Computed values

monoclinic FeCoF₆ [P2₁/c] by r2SCAN meta-GGA -> net spin moment 0.00 μB/atom
trigonal MnRb₂I₆ [P-3m1] by DFT (PBE) -> mass density 3.88 g/cm^3, formation energy with respect to competing phases 45 meV atom⁻¹, cohesive energy E_c 2.28 eV per atom
Ag2FeSiS4 [Pc] by r²SCAN+rVV10 -> maximum magnetic moment on an individual atom 3.24 μB, magnetisation μ_0M 0.00 T, energy by which FM order is favored over the best competing order -6 meV per magnetic atom
cubic BeCaK₂F₆ [Fm-3m] by r²SCAN0 -> cell volume per atom 12.6 Å³/atom
rhombohedral Cr₂MnZnO₆ [R3] by DFT (PBE) -> formation energy per atom -1.76 eV per atom
U2OSe2 [P212121] by r²SCAN+rVV10 -> maximum magnetic moment on an individual atom 2.23 μB, magnetisation μ_0M 0.00 T
monoclinic FeCaSi₂O₆ [C2/c] by r²SCAN+U -> net spin moment 0.00 μB/atom
rhombohedral PtPbF₆ [R-3] by r2SCAN meta-GGA -> optical dielectric constant calculated with r2SCAN 3.26
CsLaTe2Cl [P-3m1] by r²SCAN+rVV10 -> net spin moment 0.00 μB/atom
cubic lithium hexafluoromanganate(IV) (Li₂MnF₆) [Im-3] by r2SCAN meta-GGA -> calculated direct band gap 3.75 eV
monoclinic RhOF [P2₁/c] by r2SCAN meta-GGA -> optical dielectric constant calculated with r2SCAN 10.26
orthorhombic Si₃O₆N [Cmc2₁] by r2SCAN meta-GGA -> calculated direct band gap 6.50 eV